Computed values

DFT (r2SCAN) gives a Ga vacancy with added H near the interface of amorphous Al2O3 on amorphous InGaZnO4 (2.2 Å into the amorphous InGaZnO4 from interface 1) (remark: one site in one model; includes a wider rearrangement of the stack; the passivant doesn't stay bonded at the defect; an unsure charge correction; not checked against measurements) a binding energy (positive if bound) relative to interstitial H 4.7 Å into the amorphous InGaZnO4 (Fermi level at the VBM of amorphous InGaZnO4) of 0.08 eV.